Simulation summary

an isolated pair of neutral O and Ca atoms, lowest electronic state found, classical scattering by the repulsive part of the potential, by centre-of-mass energy by scalar-relativistic PBE0 (remark: not checked against measurements) => momentum-transfer cross section at 100 eV 2.06 Å², momentum-transfer cross section at 300 eV 1.22 Å², momentum-transfer cross section at 1000 eV 0.559 Å², momentum-transfer cross section at 3000 eV 0.223 Å²
CCHCH2O* + O* → CCHCHO* + OH* on Co(0001) by harmonic transition-state theory on RPBE//rev-vdW-DF2 => log10 of the forward rate constant in s⁻¹ at 200 °C, per site at unit coverages 2.3, log10 of the forward rate constant in s⁻¹ at 300 °C, per site at unit coverages 4.2, log10 of the forward rate constant in s⁻¹ at 400 °C, per site at unit coverages 5.6, log10(k_rev/s⁻¹) at 300 °C, per site at unit coverages 2.3
Mg/Hf co-substituted wurtzite GaN with cation-site fractions of 8.33% Mg and 8.33% Hf, (0001) layer biaxially strained by +2%, one quasi-random Ga40Mg4Hf4N48 structure, one polar domain by r2SCAN+rVV10 (remark: this method missed its lab check) => piezoelectric modulus d33,f of a laterally clamped film along the surface normal 5.55 pm/V
bare bixbyite Y2O3(111), etch step HF(g) → F (on 3 Y) + H (on 1 O) (HF splitting its H-F bond, starting over Y and O), 1.94 nm² cell by r2SCAN+rVV10 (remark: not checked against measurements) => reaction energy relative to the separated reactants -3.07 eV
gas-phase ion-pair formation e⁻ + TiCp(OMe)3 → Ti(OMe)3⁺ + Cp⁻ + e⁻ by PBE0-D3(BJ)//ωB97X-D3(BJ) (remark: not checked against measurements) => thermochemical reaction threshold ΔE(0 K) 7.79 eV
gas-phase reaction AsMe2(tBu) → AsMe2 + tBu by a collision-limit estimate on ωB97M-V//PBE0-D3(BJ) (remark: not checked against measurements) => upper limit of log10 k∞ (k∞ in s⁻¹) at 200 °C -6.0, upper limit of log10 k∞ (k∞ in s⁻¹) at 300 °C -1.5, upper limit of log10 k∞ (k∞ in s⁻¹) at 400 °C 1.7
N on O's site in amorphous In-Ga-Zn oxide (In:Ga:Zn = 10:1:1), charge 0, with N bonded to Zn at 1.99 Å, In at 2.14 Å, In at 2.16 Å by DFT (r2SCAN) (remark: a learned potential made the glass) => Bader charge q_Bader of that N -1.09 e
hexagonal Zr-Al compound Zr4Al3 [P6/mmm], zirconium-on-aluminum-site plus aluminum monovacancy pair by RPBE + transition-state theory with r2SCAN vibrations (remark: the same calculation in r2SCAN missed its lab check on diffusion in compounds; a lower path may exist) => base-10 logarithm of the c-axis defect diffusivity in cm²/s at 300 °C -47.1
tetragonal Al-Hf compound Al3Hf [I4/mmm], Al(i) center, near-⟨001⟩ Al-Al split interstitial on the Al site, D022 phase by DFT (r2SCAN) => ΔV_rel, 108-site supercell 16.6 Å³
CH2N adsorbed on Si-terminated MnP-type RhSi(011) (axes b < a < c) by rev-vdW-DF2 (remark: this method missed its lab check) => ΔE_form with CH4, NH3 and H2 gases as the energy reference 1.57 eV
electron-impact ion-pair formation from gas-phase AsH2(NCO) yielding AsH2⁺ and NCO⁻ by CCSD(T)//ωB97X-D3(BJ) (remark: not checked against measurements) => thermochemical reaction threshold ΔE(0 K) 8.94 eV
wurtzite zinc(II) oxide, F(O)-Mg(Zn), charge +1, atom: F with 1 Mg at 1.97 Å and 3 Zn at 2.21 to 2.27 Å, part of the defect by PBEsol ΔSCF on r2SCAN geometries (remark: such values missed their lab check, which had only other elements) => F 1s core-level shift with respect to F_O in the +1 charge state 0.35 eV
sapphire (aluminum oxide), Cu(Al) center, charge +1, spin 1/2, about C1 symmetry, nucleus: O with 1 Cu at 1.86 Å and 3 Al at 1.90 to 2.05 Å, 1.86 Å from the atom with the most spin by hybrid DFT (HSE06) => ¹⁷O hyperfine coupling (Axx + Ayy + Azz)/3 -7.37 MHz, ¹⁷O axial hyperfine parameter b with A∥ = a + 2b 5.54 MHz, CQ(¹⁷O) -9.30 MHz, EFG asymmetry parameter η 0.37, net unpaired spin inside the atomic Voronoi polyhedron -0.034 electrons, l = 0 projected spin population in the atom's PAW sphere 0.001 electrons
amorphous InGaZnO_x (In/Ga/Zn molar ratio 2/3/1), In atom (bonded to 6 O at 2.09 to 2.37 Å), pristine structure from quench run 1 by LAK on r2SCAN geometries (remark: such values missed their lab check, which had only other elements; a learned potential made the glass) => ¹¹⁵In C_Q 200 MHz
amorphous InGaZnO4, O atom (bonded to 1 In and 3 Ga; to 1 In and 2 Ga without the defect; 3.44 Å from the defect) at an O vacancy holding one H (charge -1; as H on metal; the missing O was bonded to 1 In, 1 Ga and 2 Zn; nearest metals Ga at 2.0 Å, In at 2.1 Å, Zn at 2.3 Å, Zn at 2.4 Å and In at 3.6 Å) by HSE06 on r2SCAN geometries (remark: such values missed their lab check; a learned potential made the glass; it may ionize in a larger cell; metals trap two of the electrons, and in HSE06 such forms are almost never as stable as charge +1) => ¹⁷O quadrupole coupling constant (C_Q) -2.10 MHz
loss of OH from SnCl(OH)3 to give SnCl(OH)2 in the gas phase by PBE0-D3(BJ)//ωB97X-D3(BJ) (remark: not checked against measurements) => 0 K bond dissociation energy 3.52 eV
amorphous In-Zn-O (In:Zn = 2:1) by DFT (r2SCAN) (remark: a learned potential made the glass; not checked against measurements) => ⟨me*⟩ 0.191 m0
wurtzite gallium(III) nitride [P6_3mc], Mo(i) center, total magnetization (μB): 0 for q = +4, 1 for q = +3, metastable minimum for q = +3 by DD-r2SCAN (remark: a lower electronic state was found; from an extrapolated curve; such barriers missed their lab check, and real ones can be far lower) => classical e⁻ capture barrier (CCD curve crossing, q_initial = +4) 0.68 eV
elementary step SiCl3F* → SiCl2F* + Cl* at the Co/Si-terminated (100) surface of CoSi by RPBE//rev-vdW-DF2 (remark: not checked against measurements) => energy of reaction with all species adsorbed separately -0.96 eV
bare NiSi(010), in the setting Pnma, whose b is the shortest axis, Cl atom (bonded to Si of the surface; one of 2 alike) of reacted TaCl5 (split into Cl3Ta (on Ni and Si) and 2 × Cl (on Si)), coverage 0.89 per nm² by r2SCAN ΔSCF on r2SCAN+rVV10 geometries (remark: its lab check passed, but had no case like this; the thin slab distorts; the surface is metastable, as it has a lower form; other products may be lower) => BE(Cl 2p3/2) relative to the Fermi edge with single-line experimental calibration 198.61 eV
one strontium atom on a free-standing graphene sheet with a single carbon vacancy by RPBE on r2SCAN+rVV10 geometries (remark: not checked against measurements) => penetration barrier through the sheet from the landing site 7.00 eV
a 4-layer stack of WS2 in AbA CaC AcA CaC stacking, sites lettered from the bottom, anions in capitals by rev-vdW-DF2 with spin-orbit coupling (remark: not checked against measurements) => layer 1 contribution to the CBM (layers counted from the bottom) 15 %, layer 2 contribution to the CBM (layers counted from the bottom) 47 %, layer 3 contribution to the CBM (layers counted from the bottom) 21 %, layer 4 contribution to the CBM (layers counted from the bottom) 17 %
amorphous SiO2 with 4.1 OH per nm², reaction OH* + iPrOH → OiPr* + H2O (iPrOH = isopropanol), 1.45 nm² cell by optB88-vdW//r2SCAN+rVV10 (remark: not checked against measurements; one patch of a glass that a learned potential made; the gaseous product is hardly bound there; the slab has a lower form) => energy of the adsorbed products relative to the separated reactants -0.28 eV
tungsten substituting for gallium together with added hydrogen near the amorphous Al2O3/amorphous InGa3Zn2O8 interface, 6.3 Å from interface 1 on the amorphous InGa3Zn2O8 side by hybrid DFT (HSE06) (remark: one site in one model; includes a wider rearrangement of the stack; an unsure charge correction; not checked against measurements) => dissociation energy for release of a free H atom, defect charge q = +3 in both initial and final states 4.13 eV, E_bind of H (isolated-atom reference, positive = stable against loss of the atom), EF at the amorphous InGa3Zn2O8 VBM 6.58 eV, detachment energy of hydrogen as a free atom when the Fermi level lies at midgap of amorphous InGa3Zn2O8 5.15 eV, binding energy of H relative to a free H atom (positive if bound), Fermi level at the CBM of amorphous InGa3Zn2O8 3.49 eV